DFT results

Task: estimate the r²SCAN result for an O atom (bonded to 2 In and 2 Zn; to 2 In and 1 Zn without the defect; 3.04 Å from the defect) at two interstitial H from a split H2 (charge 0; as one H on metal and a hydroxyl; the metals nearest to either H are Zn at 1.6 Å, Ga at 2.5 Å, Zn at 2.5 Å, Ga at 3.2 Å and In at 3.7 Å) in amorphous InGaZnO4 with a low mass density of 4.75 g cm⁻³ (remark: not checked against measurements; a learned potential made the glass; with the core hole its sign may differ).
Answer: ΔEB(O 1s, initial state) with respect to the pristine-film O average -0.11 eV and O 1s BE shift (initial state only, same atom, defective minus pristine) 0.07 eV

Task: estimate the r2SCAN+rVV10 result for Pd/NiAl(110) (single adatom, bare surface) (unreacted with the surface) (remark: this method missed its lab check).
Answer: adatom adsorption energy vs. free atom, sign chosen so that positive means bound 4.22 eV

Task: estimate the transition-state theory with Eckart tunneling on PW6B95-D3(BJ)//ωB97X-D3(BJ) result for the gas-phase protolysis Hf(CH3O)4 + HI → Hf(CH3O)3I + CH3OH (remark: the same calculation in ωB97M-V missed its lab check on rates; overstated, as the saddle lies below the reactants).
Answer: log10(k∞/cm³ molecule⁻¹ s⁻¹) at 100 °C -12.1, log10(k∞/cm³ molecule⁻¹ s⁻¹) at 200 °C -12.4, log10(k∞/cm³ molecule⁻¹ s⁻¹) at 300 °C -12.5 and log10(k∞/cm³ molecule⁻¹ s⁻¹) at 400 °C -12.5

Task: estimate the LAK + defect scattering theory result for C at a vacancy of Au near Au on Al's site in AuAl (P21/m) (replacing one 2e Al atom whose nearest neighbor is Au at 2.61 Å, cell with β = 92°) (remark: not checked against measurements; may depend on the cell's size).
Answer: average residual resistivity per at.% over crystal directions, dilute limit 35.5 μΩ cm per at.%

Task: estimate the PBEsol on HSE06 geometries result for a tin-for-zirconium substitution in monoclinic ZrO2 (charge -1, spin 1/2, about C1 symmetry, nucleus: O with 2 Zr at 2.03 to 2.12 Å and 1 Sn at 2.10 Å, 2.1 Å from the atom with the most spin) (remark: this charge is never the stable one).
Answer: ¹⁷O Fermi contact term -63.6 MHz, anisotropic part b of the ¹⁷O hyperfine interaction (A∥ = a_iso + 2b) -8.54 MHz, ¹⁷O NQCC -2.87 MHz and integrated spin magnetization in the atom's Voronoi volume 0.063 electrons

Q: What does r2SCAN with semicore states give for an O atom (bonded to 4 Zn at 1.93 to 1.97 Å) in amorphous In-Ga-Zn-O (In:Ga:Zn = 1:1:4) (pristine structure from quench run 6) (remark: such values missed their lab check; a learned potential made the glass)?
A: The oxygen-17 quadrupolar coupling C_Q is -2.49 MHz.

Task: estimate the HSE06 ΔSCF result for a Si atom (bonded to 1 Cl at 2.14 Å and 3 Si at 2.31 to 2.41 Å; bonded to the added Cl; 1.0 Å into the Si from the interface) at a Si dangling bond (backed by three Si) with added Cl (charge 0; at the interface) in a stack of HfO2 on Si(001) (remark: atoms' shifts narrowly missed their lab check; one small model of the interface; the frozen core made Si's shifts 12% too large in test molecules).
Answer: defect-induced shift in the Si 2p binding energy of the same atom 0.45 eV

Q: What does r²SCAN give for one oxygen atom introduced into the amorphous Cu50Zr50 structure (in one cell, at the highest saddle of the easiest endless path, with nearby atoms Zr 2.04, Zr 2.05, Zr 2.06, Cu 2.07 Å away) (remark: a learned potential made the glass)?
A: The AIM charge of O is -1.34 e, the approximate V̄_O per atom is 11.1 Å³, the change in supercell magnetic moment upon O insertion is -0.42 μ_B and the displacement of the most displaced host atom (Zr) is 0.34 Å.

Q: What does r2SCAN+rVV10 give for the reaction F* + H* → HF(g) (recombinative desorption) at the two atoms of one dimer (Ge-F and Ge-H) on clean Ge(001)-(2×1) apart from the reaction site (surface supercell of 2.56 nm²)?
A: The zero-point energy correction to the activation energy is -0.08 eV and the zero-point energy correction to the reaction energy to the separated products is -0.01 eV.

Task: estimate the HSE result for a cadmium-for-gallium substitution neighboring a magnesium-for-gallium substitution in wurtzite GaN (charge -1, spin 1/2, about Cs symmetry, nucleus: Cd with 4 N at 2.14 to 2.25 Å, part of the defect, 2.25 Å from the atom with the most spin).
Answer: integrated spin magnetization in the atom's Voronoi volume 0.047 electrons, net s-electron spin within the atom's projector augmented-wave sphere -0.014 electrons, p-orbital spin population in the atom's PAW sphere 0.029 electrons, atomic d spin population ρd (PAW sphere) 0.040 electrons and atomic f spin population ρf (PAW sphere) 0.003 electrons

Q: What does HSE06-D3(BJ)//r2SCAN+rVV10 give for the reaction Zn(C2H5)2(g) → ZnC2H5* + C2H5* (dissociative adsorption; ZnC2H5 goes to the As atom and C2H5 to the In atom) at two bonded surface atoms (bare In and bare As) on clean InAs(110) (1.57 nm² cell) (remark: r2SCAN+rVV10 missed its lab check on barriers)?
A: The surface reaction barrier from the adsorbed reactant, E_act is 0.35 eV, the transition state energy with respect to the isolated reactants is -0.77 eV, the reverse barrier is 0.67 eV and the overall kinetic barrier (largest cumulative energy climb between any state and a later one) is 0.35 eV.

Q: What does r²SCAN give for a C3≡Si• dangling bond near the Al2O3/4H-SiC(0001) interface (0.8 Å into the 4H-SiC from interface 1, the Si face, (0001), of 4H-SiC against Al2O3, total charge 0, reaction: Si• + NH3 → Si-NH2 + H) (remark: one path at one site in one model; an end point may not be fully relaxed; the climb out of an intermediate well exceeds this barrier; more than one step, with one saddle converged; not checked against measurements)?
A: The reverse barrier is 1.18 eV.

Task: estimate the r²SCAN result for a phosphorus antisite on the indium site neighboring a sulfur-for-phosphorus substitution in zinc-blende InP (F-43m, cubic) (charge +1, C3v symmetry, local vibrational mode: the highest of 6 found about its light atoms, 2-fold degenerate) (remark: further local modes may be missing).
Answer: fraction of the mode's kinetic energy localized on the defect's P atom 0.45, weight in the mode's kinetic energy distribution (KED) of a single P at 2.27 Å from the defect P, highest of 3 such atoms 0.17, proportion of the mode's vibrational kinetic energy localised on one P neighbour 2.27 Å from the P of the defect (2nd highest of 3 such neighbours) 0.17 and 3rd largest fractional contribution to the kinetic energy of the mode among the 3 phosphorus atoms 2.27 Å from the defect's phosphorus atom 0.17

Q: What does r²SCAN give for La on Hf's site next to a vacancy of O in HfZrO4 (Pc) (polar orthorhombic phase, Hf and Zr in alternate (001) planes, charge +1, on the O site with 2 Hf at 2.04 to 2.13 Å and 1 Zr at 2.17 Å, atom: Zr with 6 O at 2.02 to 2.17 Å, 2.4 Å from the defect)?
A: The ground-state q_Bader(Zr) is 2.61 e and the change in Zr Bader charge relative to the perfect crystal is -0.06 e.

Task: estimate the optB88-vdW//rev-vdW-DF2 result for the bond-breaking step RuO4* → RuO3* + O* on hydrogen-precovered ruthenium (10-15), 14.8 H nm⁻² (A = 1.35 nm²) (remark: the same calculation in rev-vdW-DF2 missed its lab check on clean surfaces' barriers; the layer has a lower arrangement that the search missed; further bonds break past the saddle).
Answer: transition-state level on the energy profile, with the gas-phase reactant as zero -4.07 eV and transition-state energy relative to that on the clean surface, both referenced to the gas phase 2.38 eV

Q: What does r2SCAN+rVV10//rev-vdW-DF2 give for HCOO* on Mo(110) at an acac precoverage of 2.3 nm⁻² (1.75 nm² cell, acac: acetylacetonate) (remark: the same calculation in rev-vdW-DF2 missed its lab check on clean surfaces; the layer has a lower arrangement that the search missed)?
A: The E_f [H2O(g)/CH4(g)/H2(g) reference] is 0.19 eV.

Task: estimate the GGA-PBEsol result for the band of the torsion of OH bonded to Si (one mode per cell) at the reacting site before the step O-Hf(OMe)3* → O-HfH(OMe)2* + H2C=O (earlier: Hf(OMe)4 monomer binds at O-H and loses OMe as MeOH) on α-cristobalite SiO2(101) with 4.9 single silanols per nm² (1.6 nm² cell) (remark: not checked against measurements; rough, from few k-points).
Answer: total in-plane IR intensity per cell (both components added) 24 km/mol

Q: What does r2SCAN on HSE06 geometries give for a mercury-for-aluminum substitution in corundum (Al2O3) (charge 0, spin 1/2, about C1 symmetry, nucleus: Hg with 6 O at 2.05 to 2.31 Å, part of the defect, 2.2 Å from the atom with the most spin) (remark: the isotropic part lacks core polarization)?
A: The isotropic hyperfine constant a_iso of mercury-199 is -1052 MHz and the anisotropic ¹⁹⁹Hg hyperfine constant b (A∥ = a + 2b) is 137 MHz.

Task: estimate the r²SCAN result for Re on W's site in 2H-WSe2 (P63/mmc) (net spin 1 μB at charge 0 and 0 μB at charge -1) (remark: one charge would lose its carrier to a band; from an extrapolated curve; such barriers missed their lab check, and real ones can be far lower).
Answer: Marcus barrier for electron capture in charge state 0 0.09 eV, classical hole capture barrier at charge -1 from the configuration coordinate diagram 2.25 eV and Marcus hole-capture barrier, q = -1 2.46 eV

Q: What does TASK give for W_Hf near the a-HfO2/monolayer WSe2 interface (7-coordinated site (all O) in amorphous HfO2, 2.7 Å away from interface 1) (remark: one site in one model; one charge is only metastable; includes a wider rearrangement of the stack; not converged with the cell's size; the same calculation in HSE06 missed its lab check)?
A: The defect level (0/-1) above the valence band edge of monolayer WSe2 is 2.07 eV and the defect level (-1/-2) above the valence band edge of monolayer WSe2 is 1.89 eV.

Q: What does r2SCAN+rVV10 give for the ligand transfer F* + BFCl2 → Cl* + BF2Cl, which hands Cl to a top Li atom (originally bonded to 5 F) on LiF(100) facet (cell area 1.18 nm²) (remark: this method missed its lab check on barriers; a higher saddle may lie on the way; a lower path may exist; the saddle covers only a later part of the step)?
A: The forward activation barrier starting from the adsorbed reactant is 0.60 eV and the TS energy relative to separated reactants is -0.37 eV.

Task: estimate the HSE result for a zinc-for-germanium substitution in tetragonal GeO2 (charge -1, spin 1/2, about D2h symmetry, nucleus: Ge with 6 O at 1.87 to 1.92 Å, 3.42 Å from the atom with the most spin, mean of 4 alike) (remark: the isotropic part lacks core polarization).
Answer: ⁷³Ge principal hyperfine coupling constant of smallest magnitude 4.35 MHz, ⁷³Ge A-tensor principal component (second largest in magnitude) 4.85 MHz and largest-magnitude principal value of the ⁷³Ge hyperfine tensor 4.90 MHz

Q: What does HSE06 on r2SCAN geometries give for wurtzite CdSe (P63mc) with In on 6.25% of the Cd sites (1.1×10²¹ cm⁻³) (periodic array of neutral dopants, at the undoped r2SCAN+rVV10 lattice, no spin-orbit coupling) (remark: not checked against measurements)?
A: The number of conduction electrons per impurity atom is 1 and the computed undoped host band gap is 1.565 eV.

Task: estimate the PBEsol ΔSCF on r2SCAN+rVV10 geometries result for a surface Ga atom (bonded to 4 O; 0.5 Å below the adsorbate-free surface's top heavy atom) beside reacted BCl3 (split into BCl2 (on Ga and O) and Cl (on Ga)) on bare β-Ga2O3(010) (coverage 0.73 per nm²) (remark: its lab check passed, but had no case like this; the surface is metastable, as it has a lower form; its calibration, in a metal, may not carry over; other products may be lower).
Answer: Ga 2p3/2 BE (vs. E_vac of the adsorbate-free surface, one-point calibration to experiment) 1123.73 eV